Computed values

1. bare (110) face of InP, surface In atom (bonded to 3 P, and to O of the adsorbate; 2.3 Å below the adsorbate-free surface's top heavy atom; one of 2 alike) beside reacted O3 (split into 3 × O (on In and P)), surface coverage 0.68 nm⁻²: r2SCAN+rVV10 (remark: other products may be lower) shortest bond length In-P 2.53 Å, longest bond length In-P 2.54 Å, bond length In-O (to the adsorbate) 2.11 Å